Task: estimate the PBEsol result for Ag2ZnSnS4 [I-42m].
Answer: lowest optical phonon frequency at Γ (imaginary shown as negative) 44.37 1/cm, directionally averaged lattice thermal conductivity κ_L at 300 K 1.861 W/(m·K), in-plane (⊥ c) lattice thermal conductivity at 300 K 2.079 W/(m·K), c-axis component of the lattice thermal conductivity tensor at 300 K 1.424 W/(m·K) and average lattice thermal conductivity of the isotopically pure crystal at 300 K 1.877 W/(m·K)

Q: What does r2SCAN give for Mo4N3 [I4/mmm] (on the lattice of Nb4N3)?
A: The lowest optical phonon frequency at Γ (imaginary shown as negative) is -285.4 1/cm.

Task: estimate the HSE06 result for Ti5Pd [Cmmm].
Answer: lowest optical phonon frequency at Γ (imaginary shown as negative) 45.47 1/cm

Task: estimate the GAM result for GaN.
Answer: lowest optical phonon frequency at Γ (imaginary shown as negative) 130.0 1/cm, mean high-frequency relative permittivity 5.878, long-wavelength index of refraction (isotropic average) 2.425 and birefringence (n_e − n_o) 0.036
As measured, GaN (P63mc) has an electronic permittivity of 5.47 (wurtzite, 300 K) and a refractive index of 2.3 (wurtzite, infrared).

Task: estimate the SevenNet-0 (machine-learned potential) result for Al5Sb3As2 [Cm] (+0.75% biaxial strain in the (001) plane).
Answer: lowest optical phonon frequency at Γ (imaginary shown as negative) 63.66 1/cm

Task: estimate the PBEsol result for stannite-type Cu2ZnSiTe4 (-1.5% uniaxial strain along [110]).
Answer: lowest optical phonon frequency at Γ (imaginary shown as negative) 52.29 1/cm

Q: What does PET-OMAD-S (machine-learned potential) give for YIrZn [Cmcm]?
A: The lowest optical phonon frequency at Γ (imaginary shown as negative) is 84.80 1/cm.

Task: estimate the MACE-MPA-0 (machine-learned potential) result for TaRu2Al [Fm-3m] (on the lattice of TaCo2Al).
Answer: lowest optical phonon frequency at Γ (imaginary shown as negative) 232.2 1/cm